AlF$_{6}$K$_{3}$ (Fm$\bar{3}$m) (biaxially strained by +2% in the (001) plane) was studied in SevenNet-l3i5 (machine-learned potential), where its energy relative to the unstrained cell equals 3.553 meV/atom and its mean in-plane stress, positive in tension equals 1.638 GPa.
SiCl3 (R-3) (+0.75% shear strain between [1-100] and [11-20]) was studied in HSE06+D3, where its energy relative to the unstrained cell equals 0.026 meV/atom and its shear stress equals 0.025 GPa.